Computed values

crystal & space group & case & functional & theoretical band gap E_g [eV] \\
\hline
HfTi3Cr2Si4 & Amm2 & - & HSE06 & 0.00 \\
Hf3Ir2RhAl3 & P-62m & - & HISS & 0.00 \\
Ni3CuAl2(100) & Cmmm & 6.9-Å-thick slab & PBEsol & 0.00 \\
iridium trioxide(11-20) & R-3c & 12.0-Å-thick slab & r²SCAN & 0.00 \\